Crystal, Symmetry, System, Theory, Remark, Result
underdense amorphous InGaZnO4 of density 5.24 g/cm³, -, O atom (of those within 4 Å) whose 1s level changes most at an O vacancy holding one H (charge -1; with two electrons trapped on metals), DFT (r2SCAN), such values missed their lab check; a learned potential made the glass; some sites may ionize in a larger cell; some sites include a lasting rearrangement of the glass; most sites are probably less stable than at charge +1, size of the quadrupole coupling C_Q of ¹⁷O (mean over 24 sites) 3.77 MHz; size of the quadrupole coupling C_Q of ¹⁷O (lowest of 24 sites) 1.51 MHz; size of the quadrupole coupling C_Q of ¹⁷O (highest of 24 sites) 5.47 MHz; scatter (1σ) of the size of the quadrupole coupling C_Q of ¹⁷O (over 24 sites) 1.19 MHz; size of the quadrupole coupling C_Q of ¹⁷O (mean over the 3 sites where it's bonded to 2 Ga and 1 Zn) 4.53 MHz; size of the quadrupole coupling C_Q of ¹⁷O (mean over the 3 sites where it's bonded to 2 In and 1 Ga) 4.77 MHz
alpha-quartz SiO2, P3221, "Re on Si's site, charge -1, spin 2, about C2 symmetry, nucleus: O with 2 Si at 1.59 to 1.62 Å, 3.55 Å from the atom with the most spin, mean of 2 alike", r2SCAN on HSE06 geometries, the ground state is unsure; in a test radical the isotropic part was over 25% off the all-electron value, isotropic ¹⁷O hyperfine coupling a -0.90 MHz; axial ¹⁷O hyperfine coupling b (A∥ = a + 2b) -0.23 MHz
amorphous HfO2 with 6.7 OH per nm², -, "reaction C3H9OSi* + H2O → C3H10OSi + OH* at a full inhibitor layer of chlorotrimethylsilane (bound by SiMe3Cl + H* → SiC3H9* + HCl; 2.5 per nm²), 1.19 nm² cell, gas at 10 Pa", transition-state theory on ωB97M-V//r2SCAN+rVV10, r2SCAN+rVV10 missed its lab check on layers' densities and losses; one patch of a glass that a learned potential made, "log10 of the net rate per site in s⁻¹, ignoring competing reactions (150 °C) -1.1; log10 of the net rate per site in s⁻¹, ignoring competing reactions (250 °C) -0.8; log10 of the net rate per site in s⁻¹, ignoring competing reactions (350 °C) -0.6; log10 of the net rate per site in s⁻¹, ignoring competing reactions (450 °C) -0.4"
"MoCl5/H(1 ML, fcc)/Ru(0001)", -, molecularly adsorbed at 0.99 per nm², r2SCAN+rVV10, -, net Bader charge on the adsorbate -0.42 e; work function change on adsorption 1.11 eV; magnitude of the adsorbate's Hirshfeld spin moment 1.53 μB